First-principles data

With r2SCAN meta-GGA, we obtain for AlTaZr2 (P4/mmm, #123) an avg. Bader charge (Zr) of 0.90 e, an avg. Bader charge (Ta) of -0.92 e and an avg. Bader charge (Al) of -0.89 e.
Calculations on InMn2Pt5 (Pbam, #55) with r2SCAN meta-GGA yield a site-resolved magnetic moment (Mn) of 4.13 μB and a site-resolved magnetic moment (In) of -0.04 μB.
With r2SCAN meta-GGA, we obtain for As4Ba2Cu3 (Ibam, #72) a bare intraband plasma frequency ħω_p of 2.64 eV, an unscreened plasma energy (minimum over polarisation directions) of 2.20 eV, a position of the lowest plasmon resonance of 12.82 eV, a solar absorptance at zero transmittance of 60 %, a daylight transmittance of a 10 nm film of 30 % and a hyperbolic bandwidth of 0.00 eV.
Calculations on Cl6HgPaSr (P-31c, #163) with r2SCAN+rVV10 shifted to the HSE06 gap yield a n(E ⊥ c) at 589 nm of 1.72 and a refractive index along the c axis at 589 nm of 1.71.
With r2SCAN+rVV10, we obtain for FrHS (I4/m, #87) an energy separation ΔE to the next valence band of 0.02 eV.
Calculations on ScMnRuSi2 (I-4m2) with r2SCAN meta-GGA yield a net spin moment of 0.6 μB per atom.
Calculations on BiCoInLa4 (Cmcm, #63) with r2SCAN meta-GGA yield a λ_dip (reflectance) of 470 nm and a reflectance at the dip minimum of 40 %.
With r2SCAN meta-GGA, we obtain for ordered Zr0.5Ti0.5O2 (P2/c, #13) an E_form of -3.5 eV/atom. Measurements on ZrTiO4 (Pbcn) find a formation enthalpy of -2024.1 kJ/mol (298 K).
Calculations on Br6ReTl2 (Fm-3m, #225) with r2SCAN+rVV10 yield a mean-field transition temperature T_MF of 47 K, a T_CW of -142 K, a total magnon bandwidth W_mag of 16 meV and a fastest spin-wave speed of 13 km s⁻¹.
Calculations on BiCaSe4Y (P2/m, #10) with r2SCAN+rVV10 yield a m_e* of 0.47 m_e.
Calculations on Cl7Rb3V (P4/mbm, #127) with r2SCAN+U+rVV10 shifted to the HSE06 gap yield a theoretical absorption edge offset above E_g of 0.31 eV, a threshold energy for direct absorption of 10 per micrometer of 2.78 eV, a 589 nm absorption coefficient due to k-conserving transitions of 0.15 per μm and a η_max of an ideal 0.5 μm thick solar cell (direct transitions only) of 14.9 %.
With r2SCAN meta-GGA, we obtain for K2O10Si3Sr3 (C2/c, #15) a hole mass along an axis tilted 6° from [101] of 3.3 m_e, a hole eff. mass (b direction) of 4.6 m_e and a hole mass along an axis tilted 2° from [10−1] of 7.2 m_e.